{"formula": "trigonal Al₃Pt₂", "sg": "P3̄m1", "case": "-1.6% biaxial strain in the (0001) plane", "xc": "GGA-PBEsol", "remark": "without LO-TO splitting", "highest optical phonon frequency at Γ [cm⁻¹]": 355}
{"formula": "LiSr3SbO6", "sg": "R-3c", "xc": "SevenNet-l3i5 (machine-learned potential)", "E_f [eV/atom]": -2.4}
{"formula": "CuAu-ordered GaAlN2", "sg": "P-4m2", "case": "-1% uniaxial strain along [001]", "xc": "GW (G₀W₀@PBE)", "theoretical energy band gap [eV]": 4.4}
{"formula": "trigonal MoS₃SeTa", "sg": "P3m1", "xc": "LDA", "average DOS within approximately ±0.2 eV of the Fermi level [states/eV per atom]": 0.419}
{"formula": "rhombohedral Li₂O₆OsPt", "sg": "R3̄", "xc": "GGA-PBE", "a-axis lattice constant [Å]": 5.137, "c lattice constant [Å]": 13.35, "calculated density [g/cm^3]": 8.085, "mean nearest-neighbour (NN) spacing [Å]": 1.926, "shortest Os–neighbor distance in the first coordination shell [Å]": 1.926, "longest Os–X distance (X = first-shell neighbor) [Å]": 1.926}
{"formula": "orthorhombic ordered PbZr₀.₅Ti₀.₅O₃", "sg": "Pmm2", "xc": "rSCAN", "remark": "doubtful", "hole conductivity effective mass (directional harmonic mean) [m_e]": 0.543}
{"formula": "monoclinic Co₂Fe₂NiPd₃", "sg": "P2/m", "case": "+0.8% biaxial strain in the (001) plane", "xc": "GGA-PBE", "average DOS within approximately ±0.2 eV of the Fermi level [states/eV per atom]": 0.930, "degree of spin polarisation around EF [%]": -69.81, "maximum site-projected spin moment [μB]": 2.968, "strain energy per atom [meV per atom]": 1.804, "half-trace of the in-plane stress tensor (compression negative) [GPa]": 2.785}
{"formula": "Zn2TiSnO6", "sg": "C2/m", "xc": "MACE-MPA-0 (machine-learned potential)", "E_f [eV/atom]": -2.1}
{"formula": "rhombohedral ordered MgGe₀.₅Sn₀.₅O₃", "sg": "R3", "xc": "mBJ", "hole conductivity effective mass (directional harmonic mean) [m_e]": 2.224}
{"formula": "monoclinic PdSi₈Ti₇", "sg": "Pm", "xc": "GGA-PBEsol", "calculated density [g/cm^3]": 4.767, "mean nearest-neighbour (NN) spacing [Å]": 2.461, "a-axis lattice constant [Å]": 6.427, "b [Å]": 3.641, "c lattice constant [Å]": 9.917, "β (conventional cell) [°]": 90.04}
{"formula": "spinel LiO₄V₂", "xc": "LDA", "net magnetization [μ_B/atom]": 0.3}
{"formula": "monoclinic ordered Sn₀.₁₂₅Si₀.₃₇₅Ge₀.₅", "sg": "Cc", "xc": "HSE", "remark": "doubtful: it includes the strain energy of another functional's geometry", "relative energy vs. the Cm ordering with 42% heteroatomic pairs [meV per atom]": -5.326}
{"formula": "CoCu", "sg": "R-3m", "xc": "r²SCAN", "net magnetization [μ_B/atom]": 0.9}
{"formula": "cubic AgNNi₃", "sg": "Pm3̄m", "xc": "rVV10", "remark": "doubtful: it includes the strain energy of another functional's geometry", "E_f [eV/atom]": 0.1}
{"formula": "tetragonal O₂SnZn", "sg": "P4mm", "xc": "LDA+U", "remark": "doubtful", "hole conductivity effective mass (directional harmonic mean) [m_e]": 1.073}
{"formula": "trigonal Bi₂GeSb₂Te₇", "sg": "P3m1", "case": "+1% biaxial strain in the (0001) plane", "xc": "rev-vdW-DF2", "εzz (z normal to the (0001) plane) [%]": -1.102}
{"formula": "half-Heusler TiCoSb", "sg": "F-43m", "case": "-2% biaxial strain in the (111) plane", "xc": "revPBE", "cell volume per atom [Å^3/atom]": 17}
{"formula": "rhombohedral ordered Mg₀.₅Zn₀.₅GeO₃", "sg": "R3", "case": "-2.4% uniaxial strain along [11-20]", "xc": "GGA-PBEsol", "strain energy per atom [meV per atom]": 5.087, "uniaxial normal stress (compression negative) [GPa]": -6.561}
{"formula": "tetragonal CoHfNiSi₂", "sg": "I4̄m2", "xc": "GGA-PBEsol", "net magnetization [μ_B/atom]": 0.1}
{"formula": "rhombohedral CoFeO₂", "sg": "R3̄m", "xc": "GGA-PBEsol", "calculated density [g/cm^3]": 6.583, "mean nearest-neighbour (NN) spacing [Å]": 2.102}
{"formula": "ordered In₀.₅Ga₀.₅Se", "case": "two-dimensional crystal, +1.5% biaxial strain in its plane", "xc": "r²SCAN", "remark": "doubtful", "electron affinity (EA) [eV]": 4.6}
{"formula": "θ-Al2O3", "sg": "C2/m", "case": "-3% biaxial strain in the (001) plane", "xc": "GGA-PBEsol", "remark": "doubtful", "strain energy per atom [meV per atom]": 19.38}
{"formula": "CuBiSe2", "sg": "P3m1", "xc": "GGA-PBEsol", "E_f [eV/atom]": -0.1, "experiment": "CuBiSe2 (phase not stated): formation enthalpy = -105.9 kJ/mol (298 K, EMF)"}
{"formula": "orthorhombic AlAs₂In₂Sb", "sg": "Imm2", "xc": "r²SCAN", "cell volume per atom [Å^3/atom]": 29}